Relaxed structures from a DFT study of the reaction Ga-O-H* + ZrCl4 → Ga-O-ZrCl3* + HCl (next cycle's ligand exchange; following O-H* + GaMe3 → O-GaMe2* + CH4 and then O-GaMe2* + H2O → O-GaMe(OH)* + CH4 and then O-GaMe(OH)* + H2O → O-Ga(OH)2* + CH4; the grafted Ga is bonded to one O and one OH of the surface) on α-cristobalite SiO2(101) with 4.9 single silanols per nm²

They can include metastable forms, forms that only their symmetry keeps from distorting, and reference structures, such as a clean host or a free molecule. Many lattices were held, and may come from another functional. Learned potentials proposed many of the starting structures, and made any amorphous part.

A slab (3 Cl, 1 Ga, 16 H, 66 O, 32 Si and 1 Zr atoms), relaxed in r2SCAN+rVV10 with the first 40 atoms held:
119
Lattice="12.8567 0 0 -2.0524 12.6918 0 0 0 27.5" pbc="T T F"
H 7.08 2.814 6
H 3.353 5.987 6
H -0.375 9.16 6
H 8.755 12.333 6
H 1.73 0.184 6.474
H 10.859 3.357 6.474
H 7.132 6.53 6.474
H 3.405 9.703 6.474
O 5.86 1.102 7.332
O 2.133 4.275 7.332
O 11.262 7.448 7.332
O 7.535 10.621 7.332
Si 6.589 2.542 7.355
Si 2.862 5.715 7.355
Si -0.866 8.888 7.355
Si 8.264 12.061 7.355
Si 2.254 0.294 7.843
O 9.266 0.518 7.774
Si 11.383 3.467 7.843
O 5.539 3.691 7.774
Si 7.656 6.64 7.843
O 1.812 6.864 7.774
Si 3.929 9.813 7.843
O 10.942 10.037 7.774
O 0 2.816 7.898
O 9.129 5.989 7.898
O 5.402 9.162 7.898
O 1.675 12.335 7.898
Si 5.232 0.017 8.345
O 2.383 1.84 8.29
Si 1.505 3.19 8.345
O 11.512 5.013 8.29
Si 10.634 6.363 8.345
O 7.785 8.186 8.29
Si 6.907 9.536 8.345
O 4.058 11.358 8.29
O 7.806 2.577 8.414
O 4.078 5.75 8.414
O 0.351 8.923 8.414
O 9.48 12.096 8.414
Si 1.654 8.067 8.847
Si 10.78 11.237 8.849
Si 9.108 1.719 8.853
O 10.407 2.677 8.866
Si 5.375 4.889 8.851
O 6.677 5.85 8.868
O 2.957 9.023 8.866
O -0.775 12.193 8.865
O 5.248 0.698 9.81
O 1.519 3.834 9.825
O 10.646 6.993 9.832
O 6.903 10.17 9.832
O 8.945 1.122 10.35
O 5.163 4.301 10.34
O 1.497 7.474 10.339
O 10.577 10.632 10.331
Si 4.561 0.432 11.244
O 1.779 11.685 11.165
O 0.091 2.197 11.286
Si 0.881 3.611 11.291
O 9.199 5.354 11.288
Si 9.999 6.76 11.291
Si 6.316 9.942 11.308
O 5.559 8.508 11.371
O 3.546 1.611 11.647
O -0.116 4.832 11.637
O 8.995 7.986 11.625
O 5.269 11.118 11.686
Si -1.722 10.858 11.837
Si 9.469 1.357 11.869
Si 5.689 4.452 11.864
Si 1.976 7.716 11.866
O 7.161 3.822 12.026
O -0.258 10.206 12.009
O 10.921 0.717 12.13
O 3.446 7.077 12.127
O 9.575 2.922 12.22
O 2.15 9.283 12.203
O -1.585 12.428 12.161
O 5.823 6.023 12.253
Si 1.269 10.643 12.313
O 5.757 0.451 12.351
Si 12.477 1.095 12.385
O 2.061 3.635 12.394
Si 8.678 4.26 12.372
O 11.159 6.771 12.41
Si 4.991 7.382 12.377
O 7.507 10.005 12.393
Si 5.047 12.347 12.706
O 8.394 0.59 12.83
Si 3.346 2.742 12.808
O 4.665 3.687 12.846
Si -0.346 5.965 12.778
O 0.908 6.986 12.818
Si 8.829 9.126 12.759
O 10.103 10.112 12.839
O 1.478 11.334 13.734
O -0.156 1.66 13.884
O 8.728 4.846 13.875
O 5.274 7.993 13.926
H 6.205 8.279 14.031
H 0.758 1.697 14.205
O 2.967 2.106 14.235
O -0.645 5.328 14.235
O 8.535 8.351 14.154
O 4.649 11.735 14.209
H 9.576 5.105 14.252
H 0.058 4.866 14.7
H 5.316 11.205 14.721
H 3.573 1.54 14.768
H 8.402 8.876 14.953
Ga 2.762 11.518 14.963
Cl 2.958 6.56 15.364
O 4.5 0.421 15.724
O 3.153 9.951 15.788
Cl 6.375 9.893 15.907
Zr 4.268 8.463 15.961
H 5.136 0.725 16.377
Cl 4.554 7.988 18.245

A slab (3 Cl, 1 Ga, 16 H, 66 O, 32 Si and 1 Zr atoms), relaxed in r2SCAN+rVV10 with the first 40 atoms held:
119
Lattice="12.8567 0 0 -2.0524 12.6918 0 0 0 27.5" pbc="T T F"
H 7.08 2.814 6
H 3.353 5.987 6
H -0.375 9.16 6
H 8.755 12.333 6
H 1.73 0.184 6.474
H 10.859 3.357 6.474
H 7.132 6.53 6.474
H 3.405 9.703 6.474
O 5.86 1.102 7.332
O 2.133 4.275 7.332
O 11.262 7.448 7.332
O 7.535 10.621 7.332
Si 6.589 2.542 7.355
Si 2.862 5.715 7.355
Si -0.866 8.888 7.355
Si 8.264 12.061 7.355
Si 2.254 0.294 7.843
O 9.266 0.518 7.774
Si 11.383 3.467 7.843
O 5.539 3.691 7.774
Si 7.656 6.64 7.843
O 1.812 6.864 7.774
Si 3.929 9.813 7.843
O 10.942 10.037 7.774
O 0 2.816 7.898
O 9.129 5.989 7.898
O 5.402 9.162 7.898
O 1.675 12.335 7.898
Si 5.232 0.017 8.345
O 2.383 1.84 8.29
Si 1.505 3.19 8.345
O 11.512 5.013 8.29
Si 10.634 6.363 8.345
O 7.785 8.186 8.29
Si 6.907 9.536 8.345
O 4.058 11.358 8.29
O 7.806 2.577 8.414
O 4.078 5.75 8.414
O 0.351 8.923 8.414
O 9.48 12.096 8.414
Si 1.652 8.066 8.845
Si 9.108 1.72 8.851
O 10.408 2.677 8.866
Si 5.378 4.892 8.856
O 6.678 5.851 8.866
O 2.956 9.021 8.866
Si 10.779 11.236 8.851
O -0.775 12.192 8.866
O 5.248 0.688 9.815
O 1.512 3.826 9.83
O 10.662 7.005 9.823
O 6.909 10.156 9.837
O 1.471 7.464 10.329
O 10.562 10.633 10.331
O 8.938 1.133 10.35
O 5.192 4.324 10.358
Si 4.548 0.435 11.247
O 9.174 5.361 11.229
O 1.745 11.699 11.172
O 0.088 2.186 11.297
Si 0.874 3.603 11.298
Si 9.981 6.766 11.262
Si 6.296 9.936 11.304
O 5.513 8.523 11.376
O 3.549 1.63 11.638
O -0.129 4.825 11.641
O 8.976 7.991 11.582
O 5.27 11.144 11.642
Si -1.753 10.841 11.846
Si 9.454 1.372 11.87
Si 5.681 4.499 11.895
Si 1.949 7.716 11.853
O -0.285 10.199 12.012
O 10.901 0.729 12.139
O 7.159 3.89 12.111
O 3.411 7.072 12.11
O 9.562 2.938 12.223
O 2.126 9.285 12.172
O -1.622 12.409 12.187
O 5.797 6.066 12.295
Si 1.243 10.639 12.308
O 5.737 0.443 12.366
Si 12.46 1.09 12.398
O 2.048 3.629 12.407
Si 8.698 4.297 12.362
O 11.121 6.759 12.405
Si 4.942 7.42 12.416
O 7.474 10.004 12.406
Si 8.784 9.104 12.747
Si 5.041 12.349 12.682
O 8.37 0.613 12.826
Si 3.346 2.749 12.812
Si -0.371 5.968 12.77
O 0.869 7.002 12.81
O 10.075 10.071 12.835
O 4.653 3.709 12.851
O 1.458 11.305 13.739
O 8.908 4.953 13.836
O -0.183 1.663 13.894
O 5.126 8.039 13.952
H 0.727 1.703 14.224
O 2.985 2.09 14.234
H 9.792 4.871 14.219
O -0.678 5.335 14.231
H 6.058 8.118 14.237
O 8.391 8.396 14.152
O 4.672 11.684 14.177
H 8.84 7.59 14.426
H 5.262 11.012 14.547
H 3.589 1.511 14.749
H 0.048 4.957 14.736
Ga 2.762 11.419 14.956
Cl 2.923 6.19 15.273
O 4.531 0.325 15.721
O 3.27 9.841 15.654
Zr 3.953 8.159 16.171
H 5.108 0.574 16.447
Cl 6.274 8.431 16.691
Cl 3.143 7.982 18.372

A slab (3 Cl, 1 Ga, 16 H, 66 O, 32 Si and 1 Zr atoms), relaxed in r2SCAN+rVV10 with the first 40 atoms held:
119
Lattice="12.8567 0 0 -2.0524 12.6918 0 0 0 27.5" pbc="T T F"
H 7.08 2.814 6
H 3.353 5.987 6
H -0.375 9.16 6
H 8.755 12.333 6
H 1.73 0.184 6.474
H 10.859 3.357 6.474
H 7.132 6.53 6.474
H 3.405 9.703 6.474
O 5.86 1.102 7.332
O 2.133 4.275 7.332
O 11.262 7.448 7.332
O 7.535 10.621 7.332
Si 6.589 2.542 7.355
Si 2.862 5.715 7.355
Si -0.866 8.888 7.355
Si 8.264 12.061 7.355
Si 2.254 0.294 7.843
O 9.266 0.518 7.774
Si 11.383 3.467 7.843
O 5.539 3.691 7.774
Si 7.656 6.64 7.843
O 1.812 6.864 7.774
Si 3.929 9.813 7.843
O 10.942 10.037 7.774
O 0 2.816 7.898
O 9.129 5.989 7.898
O 5.402 9.162 7.898
O 1.675 12.335 7.898
Si 5.232 0.017 8.345
O 2.383 1.84 8.29
Si 1.505 3.19 8.345
O 11.512 5.013 8.29
Si 10.634 6.363 8.345
O 7.785 8.186 8.29
Si 6.907 9.536 8.345
O 4.058 11.358 8.29
O 7.806 2.577 8.414
O 4.078 5.75 8.414
O 0.351 8.923 8.414
O 9.48 12.096 8.414
Si 9.102 1.719 8.849
O 10.409 2.669 8.868
Si 5.378 4.896 8.86
O 6.684 5.846 8.865
Si 1.645 8.065 8.854
O 2.956 9.013 8.869
Si 10.781 11.241 8.854
O -0.771 12.194 8.865
O 5.302 0.662 9.817
O 1.555 3.792 9.845
O 10.644 6.994 9.83
O 6.947 10.14 9.841
O 8.867 1.136 10.339
O 1.395 7.503 10.347
O 5.18 4.366 10.376
O 10.582 10.699 10.361
O 1.806 11.588 11.124
Si 4.597 0.33 11.217
O 0.057 2.129 11.224
Si 0.888 3.518 11.288
O 9.247 5.289 11.256
Si 10.01 6.721 11.288
O 5.554 8.4 11.255
Si 6.319 9.825 11.29
O 3.547 1.506 11.553
O -0.095 4.743 11.638
O 5.263 11.02 11.623
O 8.985 7.914 11.661
Si 9.395 1.315 11.858
Si 5.658 4.516 11.922
Si 1.906 7.668 11.874
Si 11.084 10.88 11.892
O 10.857 0.666 12.021
O 3.377 7.023 12.008
O 7.141 3.916 12.11
O -0.295 10.262 12.07
O 9.498 2.864 12.282
O 2.057 9.223 12.299
Si 1.253 10.626 12.328
O -1.659 12.436 12.335
O 5.753 0.347 12.364
Si 12.375 1.104 12.364
O 2.039 3.45 12.437
Si 8.689 4.264 12.39
O 5.707 6.05 12.43
O 11.191 6.729 12.387
Si 4.885 7.445 12.395
O 7.459 9.875 12.43
Si 3.39 2.618 12.721
Si 5.043 12.214 12.669
O 8.36 0.494 12.815
O 4.637 3.62 12.811
Si -0.361 5.863 12.78
Si 8.813 9.05 12.813
O 10.051 10.086 12.836
O 0.899 6.878 12.86
O 1.528 11.433 13.698
O 12.494 1.89 13.777
O 5.004 8.286 13.776
H 3.123 0.756 13.875
O 8.858 4.93 13.858
O 3.261 1.701 14.1
O 4.676 11.483 14.139
H 9.754 5.017 14.211
O -0.701 5.138 14.192
H -0.413 4.221 14.298
O 8.72 8.415 14.291
H 5.151 10.654 14.331
H 8.224 7.6 14.417
H 4.267 8.435 14.399
H 0.073 1.473 14.54
Ga 2.837 11.288 14.965
O 3.262 9.611 15.485
O 4.695 0.055 15.983
Cl 4.396 3.732 16.126
Cl 1.261 0.881 16.315
H 2.878 9.324 16.318
Zr 3.592 1.52 16.479
Cl 3.745 1.434 18.826

A slab (3 Cl, 1 Ga, 16 H, 66 O, 32 Si and 1 Zr atoms), relaxed in r2SCAN+rVV10 with the first 40 atoms held:
119
Lattice="12.8567 0 0 -2.0524 12.6918 0 0 0 27.5" pbc="T T F"
H 7.08 2.814 6
H 3.353 5.987 6
H -0.375 9.16 6
H 8.755 12.333 6
H 1.73 0.184 6.474
H 10.859 3.357 6.474
H 7.132 6.53 6.474
H 3.405 9.703 6.474
O 5.86 1.102 7.332
O 2.133 4.275 7.332
O 11.262 7.448 7.332
O 7.535 10.621 7.332
Si 6.589 2.542 7.355
Si 2.862 5.715 7.355
Si -0.866 8.888 7.355
Si 8.264 12.061 7.355
Si 2.254 0.294 7.843
O 9.266 0.518 7.774
Si 11.383 3.467 7.843
O 5.539 3.691 7.774
Si 7.656 6.64 7.843
O 1.812 6.864 7.774
Si 3.929 9.813 7.843
O 10.942 10.037 7.774
O 0 2.816 7.898
O 9.129 5.989 7.898
O 5.402 9.162 7.898
O 1.675 12.335 7.898
Si 5.232 0.017 8.345
O 2.383 1.84 8.29
Si 1.505 3.19 8.345
O 11.512 5.013 8.29
Si 10.634 6.363 8.345
O 7.785 8.186 8.29
Si 6.907 9.536 8.345
O 4.058 11.358 8.29
O 7.806 2.577 8.414
O 4.078 5.75 8.414
O 0.351 8.923 8.414
O 9.48 12.096 8.414
Si 9.102 1.72 8.848
O 10.409 2.669 8.868
Si 5.379 4.895 8.86
O 6.684 5.846 8.865
Si 1.646 8.065 8.853
O 2.956 9.014 8.869
Si 10.781 11.241 8.854
O -0.771 12.194 8.865
O 5.301 0.662 9.817
O 1.554 3.793 9.845
O 10.643 6.998 9.828
O 6.945 10.141 9.841
O 8.869 1.136 10.338
O 1.396 7.504 10.347
O 5.184 4.361 10.375
O 10.584 10.699 10.361
O 1.805 11.591 11.128
Si 4.595 0.332 11.217
O 0.058 2.132 11.227
Si 0.889 3.521 11.29
O 9.248 5.294 11.255
Si 10.009 6.727 11.286
O 5.55 8.407 11.26
Si 6.318 9.83 11.291
O 3.546 1.509 11.553
O -0.094 4.746 11.641
O 5.264 11.027 11.624
O 8.984 7.918 11.659
Si 9.398 1.319 11.856
Si 5.661 4.514 11.92
Si 1.909 7.668 11.873
Si 11.085 10.881 11.892
O 10.858 0.667 12.023
O 3.379 7.023 12.006
O 7.145 3.917 12.115
O -0.294 10.262 12.073
O 9.504 2.868 12.277
O 2.06 9.223 12.298
Si 1.254 10.626 12.33
O -1.657 12.438 12.333
O 5.751 0.353 12.364
Si 12.376 1.105 12.366
O 2.041 3.454 12.437
Si 8.694 4.267 12.39
O 5.713 6.051 12.42
O 11.193 6.739 12.381
Si 4.887 7.444 12.396
O 7.458 9.88 12.431
Si 3.391 2.622 12.721
Si 5.044 12.224 12.668
O 8.36 0.503 12.815
O 4.641 3.621 12.812
Si -0.362 5.871 12.778
Si 8.812 9.054 12.812
O 10.051 10.089 12.836
O 0.901 6.881 12.86
O 1.53 11.429 13.701
O 12.495 1.887 13.781
O 5.01 8.266 13.786
H 3.114 0.76 13.874
O 8.87 4.934 13.857
O 3.26 1.703 14.101
O 4.678 11.499 14.141
H 9.769 5.027 14.202
O -0.718 5.153 14.19
H -0.424 4.241 14.31
O 8.717 8.417 14.289
H 5.16 10.678 14.346
H 8.227 7.597 14.41
H 4.273 8.431 14.404
H 0.076 1.468 14.542
Ga 2.839 11.293 14.967
O 3.27 9.618 15.488
O 4.698 0.059 15.986
Cl 4.34 3.75 16.128
Cl 1.266 0.851 16.315
H 2.981 9.371 16.371
Zr 3.585 1.519 16.48
Cl 3.737 1.446 18.828
